First-principles data

compound	symmetry	case	theory	remark	result
AlI/Al3Ta(110) (Al-terminated, Al precoverage 17.2 nm⁻²)	-	supercell area of 1.4 nm²	r2SCAN+rVV10//rev-vdW-DF2	the same calculation in rev-vdW-DF2 missed its lab check on clean surfaces	ΔE_ads (negative for stable adsorption) -2.23 eV
(0001) surface of β-Si3N4 terminated by NH2 (6.0 nm⁻²) and NH (6.0 nm⁻²)	-	etch step (*N)2(*NH)GeF + HCl(g) → (*N)2GeClF···*NH2 (HCl adding across the Ge-N back bond (to *NH); Ge in place of the reacting Si atom), cell area 1.50 nm²	transition-state theory on r2SCAN+rVV10	this method missed its lab check on barriers; a higher saddle may lie on the way; a proton is already shared or passed in the adsorbed state	log base 10 of the per-second reaction rate constant of the adsorbed species at 25 °C -6.7; log base 10 of the per-second reaction rate constant of the adsorbed species at 250 °C 1.8; log base 10 of the per-second reaction rate constant of the adsorbed species at 600 °C 6.4
N on O's site near the interface of SiO2 on the polar faces of GaN	-	2.0 Å into the amorphous SiO2 from interface 2, the N face, (000-1), of GaN against SiO2, at a site bonded to 1 Ga + 1 Si	HISS	one site in one model; the same calculation in HSE06 missed its lab check	effective U for charge state +1 0.63 eV; effective U for charge state 0 0.62 eV
single adatom of Pd at a step of type A (square microfacet) on Os(0001)	-	-	transition-state theory on r2SCAN+rVV10	this method missed its lab check on barriers	hopping rate per path for step descent at 25 °C 1800 s⁻¹; hopping rate per path for step descent at 100 °C 120000 s⁻¹; hopping rate per path for step descent at 250 °C 1.4e+07 s⁻¹; hopping rate per path for step descent at 400 °C 2e+08 s⁻¹
O vacancy with added H near the interface of SiO2 on Si0.5Ge0.5(001) strained to Si	-	depth in Si0.5Ge0.5 = 0.3 Å, relative to interface 1	r²SCAN	one site in one model; not checked against measurements	H dissociation energy to an interstitial site 8.4 Å into Si0.5Ge0.5, EF at EV of Si0.5Ge0.5 (positive if bound) 1.11 eV; E_bind(H) w.r.t. H_i 8.4 Å into Si0.5Ge0.5, positive if bound, EF = E_midgap of Si0.5Ge0.5 0.90 eV; dissociation energy to interstitial H 8.4 Å inside the Si0.5Ge0.5, Fermi level at the bottom of the Si0.5Ge0.5 conduction band 0.90 eV
a-In–Ga–Zn–O with cation ratio In:Ga:Zn = 3:1:2	-	H on metal at interstitial H (charge -1)	HSE06 on r2SCAN geometries	such values missed their lab check, which had only other elements; a learned potential made the glass; some sites aren't minima in HSE06; some sites include a lasting rearrangement of the glass; most sites probably have a lower form	²H NQCC magnitude abs(C_Q), averaged over the 10 sites where it is bonded to 1 In and 1 Zn 0.053 MHz; ²H quadrupole coupling constant magnitude C_Q averaged over the 3 sites where the ²H bonds to 2 Zn 0.066 MHz
H-transfer step from adsorbed CH3CHOH to the Pt(111) surface, CH3CHOH* → CH3CHO* + H*	-	-	harmonic transition-state theory on optB88-vdW//rev-vdW-DF2	the same calculation in rev-vdW-DF2 missed its lab check on barriers	log10 k_fwd (s⁻¹) at 200 °C 8.5; log10 k_fwd (s⁻¹) at 300 °C 9.5; log10 k_fwd (s⁻¹) at 400 °C 10.2; log10 of the backward rate constant in site⁻¹ s⁻¹ at 300 °C and unit coverages 12.8
zinc-blende indium phosphide	-	Si at the In position complexed with H in an interstitial position, lowest formation energy configuration for each q	HSE06	the pair may not be bound	(+2/0) thermodynamic transition level above the valence band edge 0.76 eV; pressure coefficient of the (+2/0) charge transition level with respect to the valence band edge -43 meV/GPa; rate of change with pressure of EC − ET for the (+2/0) level 132 meV/GPa
clean rutile GeO2(110) slab	-	ordered monolayer of the amine C8H19N (R-NH2 → RNH2*, R = octyl), packing density 4.2 molecules/nm², 3 per supercell	optB88-vdW on rev-vdW-DF2 geometries	this kind of calculation missed its lab check; sensitive to the slab's thickness; such changes were mostly too negative; not every molecule is bonded to the surface	WF shift vs. uncoated substrate (flat-band vacuum-level step) -2.83 eV
layered hexagonal (held flat) GaN with Mg on 8.33% of the cation sites and Zr on 8.33% of the cation sites	-	clamped to the wurtzite phase's (0001) plane at +2% biaxial strain, one quasi-random Ga40Mg4Zr4N48 cell	r²SCAN	not checked against measurements	relative energy with respect to the wurtzite film 342.2 meV per formula unit
the aqueous equilibrium [Zr(OH)4(H2O)2] + C4H7NO4 ⇌ [Zr(C4H5NO4)(OH)2(H2O)2] + 2 H2O	-	ligand, in any protonation state: L-aspartate	ωB97M-V/C-PCM//B3LYP-D4 with no outer waters	not checked against measurements, and ωB97M-V/SMD's mean absolute error on binding constants is 9.3 log units	decadic logarithm of Keq at 25 °C 9.2
second saddle point along the reaction path for Y–O bond rupture by HF in water-solvated Y(OH)F(H2O)-OY(OH)2(H2O) (cluster model for Y2O3)	-	3 further explicit waters, etchant at 1 mol/L, a path on which the metal first binds the new group; at this point: Y-O breaks	B3LYP-D4/C-PCM	-	Y-O bond distance (bond to the leaving group) 3.221 Å; imaginary frequency (absolute value) 82 cm-1
one Re atom on free-standing monolayer 1H-MoSe2 with one Se vacancy in the upper face	-	where it lands from below	r2SCAN+rVV10	this method missed its lab check	height above the mid-plane of the sheet -3.33 Å
α-cristobalite SiO2(101) with a single-silanol density of 4.9 nm⁻²	-	band of the wag of CH2 bonded to C and N (mixed with the umbrella of CH3 bonded to C; 4 modes per cell) at the reacting site after the step O-H* + Hf(NEt2)4 → O-Hf(NEt2)3* + HNEt2, 1.6 nm² surface cell	PBEsol	not checked against measurements; the product may have lower forms	out-of-plane IR intensity per cell 32 km/mol
am-In2O3	-	In atom (bonded to 5 O; to 6 O without the defect; 3.10 Å from the defect) at interstitial H (charge -1; as a hydroxyl; nearest metals In at 2.5 Å, In at 2.7 Å, In at 2.8 Å, In at 2.9 Å and In at 2.9 Å)	LAK on r2SCAN geometries	such values missed their lab check, which had only other elements; a learned potential made the glass; it may ionize in a larger cell; metals trap two of the electrons, and in HSE06 such forms are almost never as stable as charge +1; includes a lasting rearrangement of the glass	¹¹⁵In quadrupole coupling C_Q (eQV_zz/h) 214 MHz
HCOOH(a) → CHOH(a) + O(a) on Ru(0001) precovered with 0.6 p-cymene/nm²	-	1.59 nm² cell, cymene: p-cymene	RPBE//rev-vdW-DF2	any barrier to entering the layer is left out	TS energy vs. gas-phase reactant 0.72 eV
H2 adsorbate on Ir(211) predosed with 2.2 hfac per square nanometre	-	1.82 nm² cell, hfac: hexafluoroacetylacetonate	optB88-vdW//rev-vdW-DF2	the same calculation in rev-vdW-DF2 missed its lab check on clean surfaces; it may split as it lands	ΔE_ads (negative for stable adsorption) -0.30 eV
a-In–Ga–Zn–O with cation ratio In:Ga:Zn = 1:4:1	-	O atom (bonded to 2 In and 2 Ga; 3.28 Å from the defect) at an O vacancy (charge 0; the missing O was bonded to 3 Ga; nearest metals Ga at 1.5 Å, Ga at 1.7 Å, Ga at 2.5 Å, Ga at 3.3 Å and Ga at 3.5 Å)	r²SCAN	not checked against measurements; a learned potential made the glass; with the core hole its sign may differ	O 1s BE shift (initial state only) vs. mean O BE of the defect-free film 0.19 eV; defect-induced initial-state shift in the O 1s binding energy of the same atom -0.19 eV
oxidation of the Ge–Si bond in the SiGe cluster model GeF3-SiH3 by HO2⁻ in water	-	alternative path (not the lowest found) via multi-step oxidation, 3 extra explicit waters, 1 M etchant	PBE0-D3(BJ)/SMD//B3LYP-D4	this method missed its lab check; rough, as a constrained structure stands in for a saddle; ωB97M-V's barriers for Ge and SiGe are far above those from measured etch rates	overall free-energy barrier ΔG‡ (25 °C, largest climb from the reactants or any earlier minimum) 142.4 kJ/mol
silicon-I	-	substitutional C impurity complexed with Cr in an interstitial position, spin-polarized, total moment 5 μB at charge state +1 and 4 μB at charge state 0, not the lowest-energy structure but a metastable one at charge state +1	HISS	the pair isn't bound at some charges; a lower electronic state isn't ruled out	mass-weighted structural difference ΔQ = (Σ mi ΔR_i²)^½ between charge states +1 and 0 6.60 amu^½ Å; peak atomic displacement for the +1/0 charge-state pair 0.57 Å
a-In-Zn-O (cation ratio In:Zn = 1:1)	-	O atom (bonded to 2 In and 2 Zn; 3.06 Å from the defect) at an O vacancy holding two H (charge +2; as one H on metal and a hydroxyl; the missing O was bonded to 3 In and 1 Zn; nearest metals Zn at 1.8 Å, In at 2.2 Å, In at 2.3 Å, In at 2.8 Å and In at 3.0 Å)	LAK on r2SCAN geometries	such values missed their lab check; a learned potential made the glass	NQCC C_Q for ¹⁷O 3.12 MHz
TaN(111)/t-ZrO2(100)/TaN(111) capacitor (P42/nmc film, Ta-terminated electrodes) under short-circuit boundary conditions	-	film of 8 cation layers held to the polar phase's cell, pseudocubic indexing, 4-fold axis in-plane and aligned with the polar phase's long axis, rock-salt (B1) TaN in-plane strained to the film, abrupt, single domain	r2SCAN+rVV10	the same calculation in HSE06 missed its lab check; an electrode reconstructed	n-type Schottky barrier height ΦBn (mean of the two interfaces) 0.52 eV; average p-type Schottky barrier height of the two interfaces 4.12 eV
MgZn3Se4	P-43m	Sr on Mg's site, an ordered alloy	DD-RSH-CAM	-	(+2/0) thermodynamic transition level above the valence band edge 0.31 eV; (+2/0) thermodynamic transition level below the conduction band edge 3.06 eV
ruthenium aluminide	Pm-3m	pair of substitutional titanium (replacing aluminum) and interstitial carbon atoms, CsCl-type structure, 108-site supercell, separation 4.52 Å, 1 shared host neighbour, C with 2 Al and 4 Ru neighbours	r²SCAN	not checked against measurements	binding energy (positive for attraction) -0.030 eV